HSE06+D3(BJ)//r2SCAN+rVV10 gives an adsorbed Ti 2-mer on clean rutile-type TiO2(110) (lowest-energy structure found, unreacted with the surface) (remark: the same calculation in r2SCAN+rVV10 missed its lab check; rests on an intact structure that is metastable against reacting with the surface; the program warned about an electronic state; depends on the slab's thickness) an E_b = (E_slab + n E_atom − E_cluster/slab)/n of 4.61 eV. rev-vdW-DF2 gives a 5-atom Nb cluster on β-Si3N4(10-10) with 4.5 NH2 and 4.5 NH per nm² (lowest form found, unreacted with the surface) (remark: the same calculation in r2SCAN+rVV10 missed its lab check; rests on an intact structure that is metastable against reacting with the surface; the program warned about an electronic state) an E_b = (E_slab + n E_atom − E_cluster/slab)/n of 4.83 eV. r2SCAN+rVV10 gives a 2-atom Co cluster on α-cristobalite SiO2(101) with 4.9 Cl per nm² (lowest form found, unreacted with the surface) (remark: this method missed its lab check; rests on an intact structure that is metastable against reacting with the surface; the flat form may be barely stable, or a saddle) an E_b = (E_slab + n E_atom − E_cluster/slab)/n of 1.42 eV. HSE06+D3(BJ)//r2SCAN+rVV10 predicts that Co_6 cluster on monolayer MoTe2 (lowest-energy structure found, unreacted with the surface) (remark: the same calculation in r2SCAN+rVV10 missed its lab check; a larger cell may hold a lower, longer shape; rests on an intact structure that is metastable against reacting with the surface; the flat form isn't level) has an E_b = (E_slab + n E_atom − E_cluster/slab)/n of 2.08 eV. rev-vdW-DF2 gives Mn cluster with 2 atoms on H-covered Si(111), at one H per top Si atom (most stable isomer identified, with any surface reaction) (remark: the same calculation in r2SCAN+rVV10 missed its lab check; it reacts with the surface, and a lower structure may well be missing; its magnetic state differs between methods) an E_b = (E_slab + n E_atom − E_cluster/slab)/n of 1.71 eV. GGA-PBEsol predicts that a supported Sn_2 cluster on bare ZrN(100) (lowest-energy structure found, unreacted with the surface) (remark: the same calculation in r2SCAN+rVV10 missed its lab check; the program warned about an electronic state) has an E_b = (E_slab + n E_atom − E_cluster/slab)/n of 3.72 eV. GGA-PBEsol gives a cluster of 3 niobium atoms on the bare (001) face of C54 TiSi2 (most stable isomer identified, with any surface reaction) (remark: the same calculation in r2SCAN+rVV10 missed its lab check; may include a change of the surface itself; it reacts with the surface, and a lower structure may well be missing; the program warned about an electronic state; the thin slab distorts; the surface is metastable, as it has a lower form) an E_b = (E_slab + n E_atom − E_cluster/slab)/n of 7.67 eV. GGA-PBEsol gives a 5-atom Sn nanocluster on W(110) with O occupying threefold hollows in a (2×1) superstructure at 50% of a monolayer (lowest-energy structure found, unreacted with the surface) (remark: the same calculation in r2SCAN+rVV10 missed its lab check; the program warned about an electronic state; the flat form isn't level) an E_b = (E_slab + n E_atom − E_cluster/slab)/n of 3.67 eV. GGA-PBEsol predicts that Nb_3 on the Ru(0001) surface with θ_H = 1 ML in fcc hollows (lowest-energy structure found, unreacted with the surface) (remark: the same calculation in r2SCAN+rVV10 missed its lab check; rests on an intact structure that is metastable against reacting with the surface; the program warned about an electronic state) has an E_b = (E_slab + n E_atom − E_cluster/slab)/n of 6.10 eV.